Calculations on CuV6NaO12 (P2) with PBE+U yield a volume of 13 Å³ per atom.

With PBE+U, we obtain for Bi2V2SrO7 (R32) a lattice constant a of 5.693 Å and a lattice constant c of 24.19 Å.

With LAK, we obtain for SnTiBa2O6 (P4/mmm) ([110] axis strained uniaxially by +1.5%) a volume of 14 Å³ per atom.

Calculations on ordered AlSe0.75S0.25 (P3m1) with DFT (LDA) yield a hole mass (harmonic mean over directions) of 0.425 m_e, a shear modulus (Hill average) of 18.69 GPa, a Young's modulus (Hill average) of 46.98 GPa, an elastic constant C11 of 103.2 GPa and an elastic constant C12 of 26.88 GPa.

Calculations on Al2YLaO6 (R32) ((0001) plane strained biaxially by -1%) with DFT-PBE yield a calculated band gap of 4.5 eV.

Calculations on HfZrTi2Si4 (Pm) with DFT-PBE yield a density of states within about 0.2 eV of the Fermi level of 0.282 states/eV per atom.

With DFT (LDA), we obtain for CoBN2 (P-3m1) (at a pressure of 8 GPa) a density of states within about 0.2 eV of the Fermi level of 0.328 states/eV per atom.

With PBE+U, we obtain for NaYCr3O8 (P3m1) a volume of 12 Å³ per atom.

With DFT-PBEsol, we obtain for AlGaAsSb (P3m1) an elastic constant C33 of 126.9 GPa, an elastic constant C44 of 27.17 GPa, a Poisson's ratio (Hill average) of 0.263, a Vickers hardness (empirical estimate) of 5.151 GPa, a longitudinal speed of sound in a polycrystal of 4.772 km/s and a transverse speed of sound in a polycrystal of 2.705 km/s.

With PET-OMat-S (machine-learned potential), we obtain for AgZr2C (P6_3/mmc) ((0001) plane strained biaxially by +0.5%) a volume of 18 Å³ per atom.

Calculations on HfSiCSn (P3m1) with rVV10 yield a density of 7.629 g/cm³, a mean distance to the nearest neighbour of 2.289 Å, a lattice constant a of 3.250 Å, a lattice constant c of 24.07 Å and a mean distance from the Hf site to its first shell of neighbours of 2.831 Å.

Calculations on ordered GaSe0.5S0.5 (P-6m2) ((0001) plane strained biaxially by -0.5%) with PBE+D3(BJ) yield an energy relative to the unstrained cell of 0.550 meV/atom and a mean in-plane stress, positive in tension of -0.629 GPa.